compound & case & theory & remark & result \\
\hline
elementary step SiBr$_2$I* → SiBrI* + Br* on the Si-terminated (210) surface of TiSi (cell with b < c < a) & - & rev-vdW-DF2 & not checked against measurements & reaction energy (each species adsorbed separately) -0.25 eV \\
(0001)-oriented β-Si$_3$N$_4$ surface functionalized with chlorine at 6.0 atoms/nm² and NH at 6.0 groups/nm² & reaction Mo(CO)6 → Mo(CO)5* + CO, lateral cell area: 1.50 nm² & rev-vdW-DF2//r2SCAN+rVV10 & not checked against measurements & reaction energy (from the separated reactants to the adsorbed products) 0.93 eV; reaction energy (from the separated reactants to the separated products) 1.05 eV; desorption energy of the gaseous product 0.12 eV \\
elementary step AlH$_2$(CH$_3$)* → AlH(CH$_3$)* + H* on the Al-terminated (110) surface of γ-TiAl & - & optB88-vdW//rev-vdW-DF2 & this method puts whole depositions too far uphill & reaction energy (each species adsorbed separately) -0.41 eV \\
amorphous SiO2 with 4.1 OH per nm² & reaction O-[C3H9Si]* + Hf(OiPr)4 → O-Hf(OiPr)3* + [C3H9Si]OiPr (Hf(OiPr)4 = tetraisopropoxohafnium) at a full inhibitor layer of (dimethylamino)trimethylsilane (bound by SiMe3(NMe2) + H* → SiC3H9* + C2H7N; 2.8 per nm²), 1.45 nm² cell & HSE06-D3(BJ)//r2SCAN+rVV10 & not checked against measurements; one patch of a glass that a learned potential made; the separated products may be too high; the slab has a lower form & reaction energy (from the separated reactants to the separated products) -0.21 eV \\
PF* + * → F* + P* on Si-terminated tetragonal MoSi$_2$(112), with * a surface site & - & rev-vdW-DF2 & not checked against measurements; the surface itself rearranges & reaction energy (each species adsorbed separately) -1.84 eV \\
the reaction SiH2F* → SiHF* + H* on Ru/Si-terminated CsCl-type RuSi(110) & - & r2SCAN+rVV10//rev-vdW-DF2 & not checked against measurements & reaction energy (each species adsorbed separately) 0.31 eV \\
dissociation of adsorbed CH$_3$C(CH$_2$)(CH$_3$)N into adsorbed CH$_3$C(CH$_2$)CH$_3$ and N on Mo(111) & - & r2SCAN+rVV10//rev-vdW-DF2 & not checked against measurements & reaction energy (each species adsorbed separately) -0.61 eV \\
bare TiN(100) surface & reaction MoO2Cl2 → MoO2Cl* + Cl* at a full inhibitor layer of benzotriazole (bound by benzotriazole → C6H4N3* + ½ H2; 5.0 per nm²), lateral cell area: 1.78 nm² & optB88-vdW//r2SCAN+rVV10 & not checked against measurements & reaction energy (from the separated reactants to the adsorbed products) 0.70 eV \\
uncovered Ru(0001) surface & reaction F* + H* → HF (ligand's removal by adsorbed hydrogen; following HF → F* + H*), 1.01 nm² slab cell & RPBE//r2SCAN+rVV10 & not checked against measurements & reaction energy (to the separated products) 0.50 eV; reaction energy (to the adsorbed products, before desorption) 0.58 eV; desorption energy of the gaseous product -0.08 eV \\
uncovered Cu(111) surface & reaction MoOCl4 → MoOCl3* + Cl* (dissociative adsorption), 0.88 nm² slab cell & rev-vdW-DF2//r2SCAN+rVV10 & not checked against measurements & reaction energy (from the separated reactants to the product) -2.18 eV; reaction energy (from the separated reactants to the product, at the best site found) -2.32 eV \\
fragmentation of surface-bound SiO into adsorbed O and Si atoms on the Si-terminated (011) facet of IrSi (Miller indices for b < a < c) & - & RPBE//rev-vdW-DF2 & not checked against measurements & reaction energy (each species adsorbed separately) 1.26 eV \\
splitting of Al(C$_2$H$_5$)$_3$Cl* into Al(C$_2$H$_5$)$_2$Cl* + C$_2$H$_5$* on the mixed aluminum/rhodium-terminated RhAl(110) surface & - & RPBE//rev-vdW-DF2 & this method puts whole depositions too far uphill & reaction energy (each species adsorbed separately) -0.60 eV \\